First-principles data

An ordered monolayer of the thiol C6H5F9S (R-SH → RS* + H*, R = 1H,1H,2H,2H-perfluorohexyl, H* on a surface anion) on unpassivated (110) face of rutile-structured TiO2 (2-molecule cell, 2.09 molecules/nm²) was studied in r2SCAN+rVV10 on rev-vdW-DF2 geometries (remark: not checked against measurements; sensitive to the slab's thickness), where its SAM formation energy per molecule vs the unfunctionalized surface and gas-phase precursor (negative if exothermic) equals -1.57 eV. An O atom (in CH3O3S; bonded to S) of the adsorbed product of the step OH* + MeSO3H → O3SMe* + H2O on (101)-oriented α-cristobalite SiO2 with a single-silanol surface concentration of 4.9 × 10¹⁴ cm⁻² (0.61 nm⁻² coverage) was studied in PBEsol ΔSCF on r2SCAN+rVV10 geometries (remark: not checked against measurements; the product may have lower forms), where its core-level shift (CLS) of O 1s with respect to O bound to S in the free methanesulfonic acid molecule equals -0.28 eV. The point defect Ag_Al in alpha-Al2O3 (charge -1, spin 1/2, about C1 symmetry, nucleus: O with 3 Al at 1.80 to 1.92 Å and 1 Ag at 2.27 Å, 2.27 Å from the atom with the most spin) was studied in DD-PBE0 on HSE06 geometries, where its ¹⁷O Fermi contact term equals -18.4 MHz, its ¹⁷O anisotropic HFCC A_aniso (A∥ = A_iso + 2A_aniso) equals -8.92 MHz, its ¹⁷O CQ equals 2.36 MHz and its net unpaired spin inside the atomic Voronoi polyhedron equals 0.046 electrons. Within r2SCAN, an O atom (bonded to 1 Ga and 2 Zn; 3.22 Å from the defect) at an O vacancy holding one H (charge +1; as H on metal; the missing O was bonded to 1 Ga and 3 Zn; nearest metals Zn at 1.8 Å, Zn at 1.9 Å, Zn at 2.8 Å, Ga at 3.0 Å and Zn at 3.2 Å) in amorphous Ga-Zn oxide (Ga:Zn = 1:2) (remark: such values missed their lab check; a learned potential made the glass; includes a lasting rearrangement of the glass) is found to have a C_Q(¹⁷O) of -3.30 MHz and an electric-field-gradient (EFG) asymmetry η of 0.83. Within rev-vdW-DF2//r2SCAN+rVV10, the ligand transfer F* + B(CH3)3 → CH3* + BF(CH3)2, which hands CH3 to the added Al atom (originally bonded to 5 F) on α-AlF3(01-12) with a single AlF3 ad-unit (1.92 nm² slab cell) (remark: r2SCAN+rVV10 missed its lab check on barriers; a higher saddle may lie on the way; the saddle covers only a later part of the step) is found to have an E(TS) − E(adsorbed state) of 1.14 eV, a transition-state energy relative to the separated reactants of 0.60 eV and an overall energy barrier, desorption included (largest energy rise from any state to any later state) of 1.14 eV. Within HSE06 on r2SCAN geometries, an O atom (bonded to 3 In and 1 Ga; 3.76 Å from the defect) at interstitial H (charge -1; as H on metal; nearest metals In at 1.8 Å, In at 2.0 Å, Ga at 3.2 Å, Zn at 3.3 Å and Ga at 3.5 Å) in amorphous In-Ga-Zn-O (In:Ga:Zn = 3:1:1) (remark: such values missed their lab check; a learned potential made the glass; usually not the lowest form at this charge) is found to have a C_Q(¹⁷O) of -2.58 MHz. A free-standing (010) nanofilm (thickness 0.67 nm) of NiSi in Pnma (thickness: 4 atomic layers, adsorbate: Cl (ordered, top side only), coverage: 3.5 atoms/nm²) was studied in PBEsol on rescaled r2SCAN geometries (remark: this method missed its lab check on elements' work functions), where its WF (avg. of top and bottom faces) equals 4.99 eV. the reaction Ir(CH2CHCH2)(CH2CHCH)* → Ir(CH2CHCH2)* + CH2CHCH* on Ir(100) was studied in r2SCAN+rVV10//rev-vdW-DF2 (remark: the same calculation in rev-vdW-DF2 missed its lab check), where its activation energy from the adsorbed reactant equals 0.40 eV. Within r2SCAN on HSE06 geometries, the point defect Zr_Hf in ferroelectric orthorhombic HfO2 (charge -1, spin 1/2, about C1 symmetry, nucleus: Hf with 7 O at 2.04 to 2.27 Å, 3.52 Å from the atom with the most spin) (remark: the electron may be partly the host's own) is found to have a net unpaired spin inside the atomic Voronoi polyhedron of 0.004 electrons. CoCp2 adsorbed on bare bixbyite Y2O3(111) (molecular adsorption, coverage 0.52 nm⁻²) was studied in RPBE-D3//r2SCAN+rVV10 (remark: not checked against measurements; partly dissociated, with a bond stretched by over 18%), where its electronic adsorption energy ΔE_ads, exothermic negative equals -0.89 eV. a Si dangling bond (backed by three O) with added F near the interface of SiO2 on Si(001) (model 2) (2.6 Å into the amorphous SiO2 from interface 1) was studied in HISS (remark: one site in one model; shallow levels aren't counted; a lower structure may be missing), where its stable charge q for EV ≤ EF ≤ EC of Si equals 0.00 e. Within r2SCAN+rVV10, one Ne atom in amorphous TiSi2O6 (at one cell's bottleneck, in a ring of 3 Ti, 3 Si and 6 O atoms, centred 2.17 Å from the nearest atom of the undisturbed glass, closest contact Ne to O 2.45 Å, at the transition state) (remark: a learned potential made the glass) is found to have an ω_harm of the guest (highest mode, fixed host) of 250 cm^-1 and a harmonic vibrational frequency of the guest's 2nd highest mode with the glass atoms frozen of 210 cm^-1. A nearest-neighbor C_i–Al_Si pair in diamond cubic Si (total magnetic moment 0 μB for q = +1 and 1 μB for q = 0, metastable configuration at q = 0) was studied in HSE06 (remark: it has rearranged away from the named sites; the same atoms are lower as another defect), where its (1+/0) CTL above the VBM equals 0.58 eV and its (1+/0) CTL below the CBM equals 0.57 eV. Within PBEsol, monoclinic (P21/c) Hf0.5Zr0.5O2 with Al on 9.38% of the cation sites and V on 9.38% of the cation sites (stress-free, one quasi-random Hf13Zr13Al3V3O64 cell) (remark: not checked against measurements) is found to have a total energy relative to the ferroelectric orthorhombic phase (Pca21) of -55.7 meV per formula unit. Within rev-vdW-DF2 on r2SCAN+rVV10 geometries, one Ga atom on free-standing pristine monolayer 1H-WSe2 (remark: the same calculation in r2SCAN+rVV10 missed its lab check) is found to have a −ΔE_ads at the most stable site, relative to the free atom of 0.96 eV. Within LAK on r2SCAN geometries, a Zn atom (bonded to 4 O; to 3 O without the defect; 3.75 Å from the defect) at interstitial H (charge -1; as H on metal; nearest metals Zn at 1.6 Å, Zn at 1.7 Å, In at 2.8 Å, Zn at 2.8 Å and Zn at 3.3 Å) in amorphous In-Zn mixed oxide with a molar In-to-Zn ratio of 1:2 (remark: such values missed their lab check; a learned potential made the glass; usually not the lowest form at this charge) is found to have a QCC C_Q for Zn-67 of -21.8 MHz.